First-principles data

Task: estimate the RPBE result for diffusion of the Ti self-interstitial along the coincidence interface of C54 TiSi2(001) with Ru(0001) (matched at 1:3 surface cells, rotated by 29.9°, Ru strained by 2% and 1.4%, with a the shortest axis and c the longest) (remark: the same calculation in r2SCAN missed its lab check; an idealized interface; metastable, as the host can rebuild around the defect; the defect's lowest form includes an antisite, and might come apart).
Answer: segregation energy relative to the same defect in bulk TiSi2 (negative = favourable) -0.54 eV